| Formula | Case | Functional | Remark | Final-state (screening) part of the N 1s shift (relative to the same atom without the defect) [eV] |
|---|---|---|---|---|
| SiO$_2$/4H-SiC structure (polar faces) after nitridation | N atom (bonded to 4 Si at 1.80 to 1.92 Å; 4.2 Å from the defect's centre; 1.0 Å into the amorphous SiO2 from the interface at the Si face (0001) of 4H-SiC) at an O vacancy (charge +2; 3.9 Å into the amorphous SiO2 from the interface at the Si face (0001) of 4H-SiC) in a stack | PBEsol ΔSCF on HSE06 geometries | atoms' shifts narrowly missed their lab check; one small model of the interface | -0.19 |